[r2SCAN] underdense amorphous InGaZnO4 of density 5.24 g/cm³, O atom (bonded to 2 In and 2 Zn; 3.40 Å from the defect) at an O vacancy holding one H (charge +1; as H on metal; the missing O was bonded to 1 Ga and 2 Zn; nearest metals Ga at 1.9 Å, Zn at 2.1 Å, Zn at 2.2 Å, Zn at 3.0 Å and Ga at 3.0 Å) (remark: not checked against measurements; a learned potential made the glass; includes a lasting rearrangement of the glass; without the cell's charged background, about 0.2 eV higher per unit of positive charge; with the core hole its sign may differ): O 1s binding energy shift without final-state effects, relative to the O average in the defect-free film = -0.26 eV, change in the atom's initial-state O 1s binding energy on introducing the defect = 0.19 eV
[PBEsol ΔSCF on r2SCAN+rVV10 geometries] amorphous SiO2 surface at a coverage of 4.1 Si-CH3 groups per nm², surface Si atom (bonded to 3 O, and to F of the adsorbate; 1.5 Å below the adsorbate-free surface's top heavy atom) beside reacted atomic F (bonded to the surface, from which CH3 came loose), areal coverage of 0.69 per square nanometer (remark: its lab check passed, but had no case like this; one small patch, and a learned potential made the glass; other products may be lower): Si 2p3/2 XPS peak position on a binding-energy scale zeroed at the adsorbate-free surface's vacuum level and calibrated with one measured line = 108.25 eV, Si 2p3/2 BE shift from the substrate signal = 0.42 eV